Relaxed structures from a DFT study of the reaction C6H13S* + H2 → HexSH + H* at a full inhibitor layer of hexanethiol (bound by HexSH → C6H13S* + ½ H2; 5.6 per nm²) on bare TiN(100)

They can include metastable forms and reference structures, such as a clean host or a free molecule. Learned potentials proposed many of the starting structures, and made any amorphous part.

A slab (C54H118N80S9Ti80), relaxed in r2SCAN+rVV10 with the first 80 atoms held:
341
Lattice="13.3585 0 0 0 13.3585 0 0 0 32.5" pbc="T T F"
N 0 0 6
N 6.679 0 6
Ti 4.676 0.668 6
Ti 11.355 0.668 6
N 2.672 1.336 6
N 9.351 1.336 6
Ti 0.668 2.004 6
Ti 7.347 2.004 6
N 5.343 2.672 6
N 12.023 2.672 6
Ti 3.34 3.34 6
Ti 10.019 3.34 6
N 1.336 4.008 6
N 8.015 4.008 6
Ti 6.011 4.676 6
Ti 12.691 4.676 6
N 4.008 5.343 6
N 10.687 5.343 6
Ti 2.004 6.011 6
Ti 8.683 6.011 6
N 0 6.679 6
N 6.679 6.679 6
Ti 4.676 7.347 6
Ti 11.355 7.347 6
N 2.672 8.015 6
N 9.351 8.015 6
Ti 0.668 8.683 6
Ti 7.347 8.683 6
N 5.343 9.351 6
N 12.023 9.351 6
Ti 3.34 10.019 6
Ti 10.019 10.019 6
N 1.336 10.687 6
N 8.015 10.687 6
Ti 6.011 11.355 6
Ti 12.691 11.355 6
N 4.008 12.023 6
N 10.687 12.023 6
Ti 2.004 12.691 6
Ti 8.683 12.691 6
Ti 0 0 8.112
Ti 6.679 0 8.112
N 4.676 0.668 8.112
N 11.355 0.668 8.112
Ti 2.672 1.336 8.112
Ti 9.351 1.336 8.112
N 0.668 2.004 8.112
N 7.347 2.004 8.112
Ti 5.343 2.672 8.112
Ti 12.023 2.672 8.112
N 3.34 3.34 8.112
N 10.019 3.34 8.112
Ti 1.336 4.008 8.112
Ti 8.015 4.008 8.112
N 6.011 4.676 8.112
N 12.691 4.676 8.112
Ti 4.008 5.343 8.112
Ti 10.687 5.343 8.112
N 2.004 6.011 8.112
N 8.683 6.011 8.112
Ti 0 6.679 8.112
Ti 6.679 6.679 8.112
N 4.676 7.347 8.112
N 11.355 7.347 8.112
Ti 2.672 8.015 8.112
Ti 9.351 8.015 8.112
N 0.668 8.683 8.112
N 7.347 8.683 8.112
Ti 5.343 9.351 8.112
Ti 12.023 9.351 8.112
N 3.34 10.019 8.112
N 10.019 10.019 8.112
Ti 1.336 10.687 8.112
Ti 8.015 10.687 8.112
N 6.011 11.355 8.112
N 12.691 11.355 8.112
Ti 4.008 12.023 8.112
Ti 10.687 12.023 8.112
N 2.004 12.691 8.112
N 8.683 12.691 8.112
N -0.001 0.006 10.234
Ti 4.682 0.684 10.235
Ti 11.313 0.652 10.2
Ti 0.699 2.021 10.23
Ti 7.364 1.986 10.248
N 12.027 2.67 10.236
Ti 3.333 3.331 10.23
Ti 10.005 3.336 10.222
Ti 6.03 4.67 10.236
Ti 12.676 4.698 10.212
Ti 2.016 6.003 10.233
Ti 8.673 6.003 10.243
Ti 4.666 7.336 10.234
Ti 11.352 7.368 10.227
Ti 0.652 8.676 10.237
Ti 7.363 8.687 10.227
Ti 3.353 10.015 10.223
Ti 10.008 10.045 10.248
Ti 5.997 11.348 10.239
Ti 12.675 11.348 10.215
Ti 2.016 12.666 10.211
Ti 8.702 12.702 10.217
N 2.675 1.325 10.267
N 9.351 1.339 10.279
N 5.349 2.674 10.274
N 1.331 4.014 10.26
N 8.018 3.996 10.271
N 4.015 5.329 10.273
N 10.676 5.355 10.266
N 0.003 6.677 10.27
N 6.676 6.683 10.272
N 2.664 8.016 10.264
N 9.353 8.018 10.275
N 5.349 9.338 10.269
N 12.011 9.363 10.265
N 1.336 10.671 10.263
N 8.007 10.697 10.269
N 4.008 12.029 10.263
N 10.688 12.026 10.279
N 6.68 13.35 10.269
Ti 12.031 2.692 12.211
N 12.732 11.393 12.241
N 1.937 12.642 12.247
N 8.705 12.705 12.194
Ti 0.019 13.357 12.206
N 4.737 0.695 12.286
N 11.41 0.7 12.299
N 7.317 1.957 12.328
N 3.274 3.299 12.288
N 10.073 3.352 12.258
N 6.075 4.698 12.268
N 12.616 4.661 12.253
N 2.056 6.038 12.286
N 8.627 5.983 12.31
N 4.609 7.308 12.29
N 11.405 7.385 12.254
N 0.594 8.656 12.283
N 7.407 8.716 12.263
N 3.39 10.043 12.267
N 9.957 10.03 12.327
N 5.932 11.316 12.287
Ti 2.672 1.318 12.37
N 0.67 2.003 12.419
Ti 5.335 2.693 12.388
Ti 1.333 4.005 12.372
Ti 8.057 3.951 12.377
Ti 4.023 5.317 12.372
Ti 10.667 5.401 12.375
Ti 0.011 6.648 12.352
Ti 6.677 6.693 12.38
Ti 2.662 8.025 12.376
Ti 9.364 7.994 12.386
Ti 5.353 9.326 12.37
Ti 11.993 9.419 12.366
Ti 1.36 10.634 12.358
Ti 8.007 10.711 12.375
Ti 3.989 12.047 12.365
Ti 6.689 13.344 12.373
Ti 9.401 1.278 12.636
Ti 10.67 12.109 12.619
H 10.004 13.355 13.925
S 3.441 0.061 14.5
S 4.944 4.043 14.532
S 0.881 5.203 14.52
S 10.302 6.851 14.538
S 6.253 8.091 14.519
S 2.231 9.346 14.521
S 7.54 12.123 14.521
S 9.008 2.808 14.594
S 11.687 10.888 14.556
H 12.069 4.194 14.875
H 1.186 12.598 14.861
H 0.057 8.417 15.025
H 2.78 3.177 15.145
H 4.083 7.235 15.149
H 5.329 11.304 15.08
H 6.883 1.925 15.302
H 8.142 6.043 15.261
H 9.514 10.148 15.287
C 12.978 4.31 15.481
C 2.069 12.76 15.494
C 0.984 8.565 15.592
C 6.255 11.485 15.639
H 0.01 3.309 15.695
C 3.719 3.344 15.682
C 5.026 7.409 15.679
C 7.829 2.134 15.811
C 9.095 6.248 15.761
H 1.362 7.571 15.848
C 10.457 10.378 15.791
H 2.374 11.772 15.846
H 4.091 2.364 15.993
H 5.401 6.433 15.999
H 6.606 10.516 16.001
H 9.477 5.296 16.136
H 8.238 1.18 16.154
H 10.829 9.448 16.228
H 1.324 1.256 16.305
H 5.644 0.041 16.397
H 9.852 12.348 16.393
H 3.085 5.205 16.537
H 12.169 5.999 16.509
H 8.477 8.169 16.504
H 4.388 9.279 16.515
H 7.205 4.036 16.586
H 0.231 10.321 16.566
C 1.75 0.313 16.667
C 12.659 5.054 16.767
C 0.719 9.381 16.844
C 6.014 12.448 16.792
C 3.504 4.254 16.879
C 8.91 7.243 16.899
C 4.821 8.337 16.866
C 10.258 11.442 16.859
C 7.621 3.099 16.969
H 2.687 0.576 17.17
H 10.866 3.942 17.224
H 13.21 12.795 17.205
H 4.473 4.481 17.338
H 0.239 5.318 17.269
H 9.892 7.506 17.312
H 5.797 8.58 17.303
H 1.674 9.648 17.314
H 4.072 11.68 17.333
H 11.23 11.713 17.287
H 6.969 12.661 17.285
H 8.593 3.343 17.415
H 12.287 8.3 17.369
H 1.614 3.399 17.476
H 2.946 7.492 17.522
H 8.359 10.691 17.537
H 5.722 2.307 17.605
H 7.035 6.454 17.607
C 11.788 4.258 17.728
C 0.816 13.017 17.677
C 5.032 11.898 17.819
C 2.587 3.633 17.927
C 3.931 7.729 17.944
C 13.218 8.625 17.85
C 6.701 2.531 18.045
H 12.307 3.333 18.013
C 8.027 6.691 18.012
C 9.333 10.957 17.967
H 1.239 12.049 17.973
H 0.374 7.703 18.151
H 5.403 10.936 18.194
H 3.004 2.671 18.251
H 4.355 6.77 18.267
H 7.099 1.572 18.398
H 8.441 5.739 18.367
H 9.736 10.031 18.397
H 4.391 0.431 18.636
H 0.093 1.439 18.653
H 10.906 5.968 18.685
H 8.752 12.916 18.656
H 1.913 5.47 18.825
H 7.479 8.605 18.848
H 3.292 9.58 18.841
H 12.364 10.368 18.772
C 0.609 0.509 18.922
H 6.14 4.437 18.886
C 11.456 5.064 18.976
C 4.809 12.84 18.995
C 2.383 4.529 19.14
C 12.894 9.458 19.081
C 9.136 11.978 19.079
C 6.52 3.468 19.234
C 7.88 7.642 19.193
C 3.761 8.639 19.154
H 1.588 0.813 19.314
H 12.39 5.42 19.432
H 5.778 13.095 19.441
H 4.751 8.915 19.541
H 0.471 9.8 19.544
H 10.109 12.227 19.521
H 9.722 3.94 19.556
H 3.361 4.81 19.55
H 8.873 7.867 19.605
H 11.147 8.341 19.634
H 2.93 12.007 19.628
H 12.219 12.839 19.626
H 7.498 3.678 19.685
H 7.222 11.255 19.736
H 0.58 3.576 19.819
H 4.606 2.716 19.853
H 5.994 6.889 19.891
H 1.96 7.723 19.883
C 10.651 4.299 20.014
C 13.193 13.153 20.02
C 12.058 8.718 20.115
C 3.904 12.254 20.07
C 1.545 3.885 20.236
C 8.199 11.491 20.176
C 5.586 2.912 20.301
H 11.205 3.402 20.314
C 6.992 7.089 20.299
C 2.942 8.012 20.274
H 0.361 12.229 20.285
H 4.328 11.302 20.409
H 12.604 7.83 20.457
H 5.96 1.938 20.635
H 2.036 2.962 20.567
H 7.382 6.118 20.622
H 3.423 7.079 20.592
H 8.581 10.547 20.581
H 7.647 0.095 20.921
H 3.284 0.778 20.96
H 12.458 1.57 21.028
H 9.784 6.047 20.959
H 11.133 10.476 20.982
H 0.812 5.721 21.131
H 5.042 4.814 21.198
C 10.334 5.144 21.241
H 6.474 8.992 21.205
H 2.26 9.857 21.192
C 12.998 0.649 21.264
C 11.688 9.591 21.306
C 8.031 12.502 21.302
C 3.708 13.176 21.265
C 1.318 4.8 21.432
C 5.426 3.835 21.501
C 6.881 8.02 21.498
C 2.763 8.929 21.476
H 0.602 0.935 21.695
H 11.253 5.463 21.739
H 4.662 0.024 21.759
H 12.583 9.939 21.828
H 8.989 12.709 21.786
H 2.267 5.085 21.893
H 7.862 8.2 21.945
H 3.73 9.201 21.91
H 12.432 0.118 22.032
H 6.385 4.003 21.998
H 9.73 4.598 21.968
H 11.068 9.053 22.027
H 3.037 12.735 22.006
H 7.339 12.145 22.067
H 4.735 3.419 22.237
H 0.706 4.316 22.196
H 6.232 7.605 22.272
H 2.168 8.452 22.258
